Task: estimate the PBE+SOC result for iridium.
Answer: theoretical energy gap 0.00 eV
In experiments on it, the band gap is 0 eV (fcc, a metal, no gap).